r2SCAN+rVV10 gives thallium neptunium bromide (TlNp₂Br₈) [#2] a dNN(Np–Br) of 2.87 angstrom and a dNN(Tl–Br) of 3.34 angstrom. DFT-r2SCAN predicts that CaGeSi [#160] has a dNN(Ge–Si) of 2.48 angstrom and a dNN(Ca–Si) of 3.09 angstrom. r2SCAN+rVV10 gives barium europium gold arsenide (BaEuAu₂As₂) [#164] a dNN(Au–As) of 2.60 angstrom, a dNN(Eu–Au) of 3.24 angstrom and a dNN(Ba–As) of 3.45 angstrom. DFT-r2SCAN predicts that Pd2BiTe [Pbcm] has a dNN(Pd–Te) of 2.75 angstrom and a dNN(Pd–Bi) of 2.85 angstrom.